Simulation summary

ωB97M-V/C-PCM//B3LYP-D4 gives the aqueous cleavage of the Ge-O bond of Ge(GeH3)2(OH)-OGeH3 (a cluster model of germanium's native oxide) by HF with H3O⁺ (explicit solvation by 3 extra waters, 1 molar etchant in preassociated form, direct channel, not via an adduct) (remark: this method missed its lab check; the change with temperature is unreliable; a lower path may exist) a log₁₀(k_TST/s⁻¹) per bond (80 °C, [preassociated etchant] = 1 M) of 8.0. PBE0-D3(BJ)/SMD//B3LYP-D4 gives aqueous Si–N hydrolysis of the Si(NH₂)₃-NH₂ cluster model of SiN_x with water as the attacking species (in neat water with 2 additional explicit waters, associative route) (remark: this method missed its lab check; the change with temperature is unreliable; ωB97M-V's Si-N barriers are far below those from measured etch rates) a log10(k_Eyring/s⁻¹) per bond at 80 °C in pure water of 0.2 and a log10(k_Eyring/s⁻¹) per bond at 160 °C in pure water of 1.0. ωB97M-V/C-PCM//B3LYP-D4 gives the aqueous cleavage of the Si-O bond of Si-OH at a bridgehead of the cage Si(OSiH2O)3SiH (a cluster model of SiO2) by water (in neat water with 3 additional explicit waters, associative route) (remark: this method missed its lab check; the change with temperature is unreliable) a log10(k_Eyring/s⁻¹) per bond at 80 °C in pure water of -3.2 and a log10(k_Eyring/s⁻¹) per bond at 160 °C in pure water of -2.1. r2SCAN-D4/SMD//B3LYP-D4 gives acid hydrolysis of the Ga–N bond in the GaN cluster model GaCl₂(H₂O)-NHGa(OH)₂(H₂O) by aqueous H₃O⁺ (with 3 extra water molecules treated explicitly, 1 mol L⁻¹ etchant, via hydrolysis) (remark: this method missed its lab check; the change with temperature is unreliable; the metal has fewer neighbors than in many solids, so may react far more easily than its film; the metal may hold too few waters; ωB97M-V's barriers on metals are below measured ones; forms with a further bridge, which can be much lower, were left out) a lg(k/s⁻¹) per bond from Eyring theory at 80 °C and c(etchant) = 1 mol/L of 2.4 and a lg(k/s⁻¹) per bond from Eyring theory at 160 °C and c(etchant) = 1 mol/L of 2.8. ωB97M-V/C-PCM//B3LYP-D4 predicts that Si-H bond cleavage in Si(OSiH₃)₂(SiH₃)-H (cluster model of Si native oxide) by aqueous NH₂O⁻ (3 additional explicit water molecules, 1 M etchant, associative mechanism) (remark: this method missed its lab check; the change with temperature is unreliable) has a lg(k/s⁻¹) per bond from Eyring theory at 80 °C and c(etchant) = 1 mol/L of 5.1. LC-ωPBE-D3(BJ)/SMD//B3LYP-D4 gives aqueous-phase Si-N cleavage by HF + H₃PO₄ in Si(OH)F₂-NHSiH₃ (SiN cluster model) (associative route in 1 M pre-associated etchant with 3 extra explicit solvent waters) (remark: this method missed its lab check; the change with temperature is unreliable; ωB97M-V's Si-N barriers are far below those from measured etch rates) a log₁₀(k_TST/s⁻¹) per bond (80 °C, [preassociated etchant] = 1 M) of 5.6 and a log₁₀(k_TST/s⁻¹) per bond (160 °C, [preassociated etchant] = 1 M) of 5.1. LC-ωPBE-D3(BJ)/SMD//B3LYP-D4 predicts that the aqueous cleavage of the Si-C bond of SiF3-CH2Si(OH)3 (a cluster model of SiC or SiCO) by F⁻ (3 further explicit waters, etchant at 1 mol/L, associative path) (remark: this method missed its lab check; the change with temperature is unreliable) has a lg(k/s⁻¹) per bond from Eyring theory at 80 °C and c(etchant) = 1 mol/L of -4.8. r2SCAN-D4/SMD//B3LYP-D4 gives acid hydrolysis of the Al–O bond in the Al₂O₃ cluster model AlCl₂(H₂O)-OAl(OH)₂(H₂O) by aqueous H₃O⁺ (with 3 extra water molecules treated explicitly, 1 mol L⁻¹ etchant, via hydrolysis) (remark: this method missed its lab check; the change with temperature is unreliable; the metal has fewer neighbors than in many solids, so may react far more easily than its film; the metal may hold too few waters; ωB97M-V's barriers on metals are below measured ones; forms with a further bridge, which can be much lower, were left out) a lg(k/s⁻¹) per bond from Eyring theory at 80 °C and c(etchant) = 1 mol/L of 8.3 and a lg(k/s⁻¹) per bond from Eyring theory at 160 °C and c(etchant) = 1 mol/L of 9.3. ωB97M-V/C-PCM//B3LYP-D4 predicts that the Ge-Ge bond oxidation of GeH(GeH₃)(SiH₃)-GeH₃ (SiGe cluster model) by peracetic acid in aqueous solution (3 additional explicit water molecules, 1 M etchant, single-step oxidation) (remark: this method missed its lab check; B3LYP-D4 and ωB97M-V disagree, so the saddle may be misplaced; probably too high, as this functional overestimates saddles with a long O-O bond; ωB97M-V's barriers for Ge and SiGe are far above those from measured etch rates) has a lg(k/s⁻¹) per bond from Eyring theory at 25 °C and c(etchant) = 1 mol/L of -16.0. ωB97M-V/C-PCM//B3LYP-D4 predicts that the cleavage of the Si-C bond of SiF₃-C₆H₅ by water in aqueous solution, with SiF₃-C₆H₅ as a cluster model of a low-k film as made or after a plasma (in neat water with 3 additional explicit waters, associative route) (remark: this method missed its lab check; the change with temperature is unreliable) has a log10(k_Eyring/s⁻¹) per bond at 80 °C in pure water of -7.4 and a log10(k_Eyring/s⁻¹) per bond at 160 °C in pure water of -5.2. r2SCAN-D4/SMD//B3LYP-D4 gives the aqueous-phase peracetic acid oxidation of the Ge-Si bond in a Ge(OH)F₂-SiH₃ cluster representing SiGe (reactants plus 3 explicit H2O, etchant conc. 1 M, multistep oxidative route) (remark: this method missed its lab check; the change with temperature is unreliable; B3LYP-D4 and ωB97M-V disagree, so the saddle may be misplaced; ωB97M-V's barriers for Ge and SiGe are far above those from measured etch rates) a lg(k/s⁻¹) per bond from Eyring theory at 80 °C and c(etchant) = 1 mol/L of 6.8. ωB97M-V/C-PCM//B3LYP-D4 predicts that the wet-etch step in which aqueous OH⁻ breaks the Al-N bond of the AlN cluster model Al(OH)F(H₂O)-NHAl(OH)₂(H₂O) (with 3 extra water molecules treated explicitly, 1 mol L⁻¹ etchant, via hydrolysis) (remark: this method missed its lab check; the change with temperature is unreliable; the metal has fewer neighbors than in many solids, so may react far more easily than its film; the metal may hold too few waters; ωB97M-V's barriers on metals are below measured ones; forms with a further bridge, which can be much lower, were left out) has a lg(k/s⁻¹) per bond from Eyring theory at 80 °C and c(etchant) = 1 mol/L of 7.6. LC-ωPBE-D3(BJ)/SMD//B3LYP-D4 predicts that the aqueous cleavage of the Y-O bond of Y(OH)F(H2O)-OY(OH)2(H2O) (a cluster model of Y2O3) by OH⁻ (3 further explicit waters, etchant at 1 mol/L, hydrolysis) (remark: this method missed its lab check; the change with temperature is unreliable; the metal has fewer neighbors than in many solids, so may react far more easily than its film; the metal may hold too few waters; ωB97M-V's barriers on metals are below measured ones; forms with a further bridge, which can be much lower, were left out) has a lg(k/s⁻¹) per bond from Eyring theory at 80 °C and c(etchant) = 1 mol/L of 8.0. LC-ωPBE-D3(BJ)/SMD//B3LYP-D4 gives Si–O bond cleavage in the low-k organosilicate cluster model Si(CH₃)(OH)₂–OSi(OH)₃ by OH⁻ with N(CH₃)₄⁺ in aqueous solution (associative route in 1 M pre-associated etchant with 3 extra explicit solvent waters) (remark: this method missed its lab check; the change with temperature is unreliable) a log₁₀(k_TST/s⁻¹) per bond (80 °C, [preassociated etchant] = 1 M) of 2.2. r2SCAN-D4/SMD//B3LYP-D4 gives the aqueous cleavage of the Si-Ge bond of Si(GeH3)(OH)F-GeH3 (a cluster model of SiGe) by OH⁻ (3 further explicit waters, etchant at 1 mol/L, associative path) (remark: this method missed its lab check; the change with temperature is unreliable; ωB97M-V's barriers for Ge and SiGe are far above those from measured etch rates) a lg(k/s⁻¹) per bond from Eyring theory at 80 °C and c(etchant) = 1 mol/L of 6.8. LC-ωPBE-D3(BJ)/SMD//B3LYP-D4 predicts that the wet-etch step in which aqueous F⁻ breaks the W-O bond of the WO₃ cluster model WO₂(OH)-OWO₂OH (1 M etchant, 6 more waters treated explicitly, bond from the metal to the incoming group forms first) (remark: this method missed its lab check; the change with temperature is unreliable; the metal has fewer neighbors than in many solids, so may react far more easily than its film; the metal may hold too few waters; ωB97M-V's barriers on metals are below measured ones; forms with a further bridge, which can be much lower, were left out) has a lg(k/s⁻¹) per bond from Eyring theory at 80 °C and c(etchant) = 1 mol/L of 6.6.